DFT results

| compound | method | remark | log₁₀ of the second-order rate constant (cm³ molecule⁻¹ s⁻¹) in the infinite-pressure limit at 100 °C | log₁₀ of the second-order rate constant (cm³ molecule⁻¹ s⁻¹) in the infinite-pressure limit at 200 °C | log₁₀ of the second-order rate constant (cm³ molecule⁻¹ s⁻¹) in the infinite-pressure limit at 300 °C | log₁₀ of the second-order rate constant (cm³ molecule⁻¹ s⁻¹) in the infinite-pressure limit at 400 °C |
|---|---|---|---|---|---|---|
| gas-phase protolysis of Si(CH3)2(N(CH3)2)(NH2) with NH3 to Si(CH3)(N(CH3)2)(NH2)2 + CH4 | transition-state theory with Eckart tunneling on ωB97M-V//ωB97X-D3(BJ) | this method missed its lab check on rates | -41.9 | -36.1 | -32.3 | -29.5 |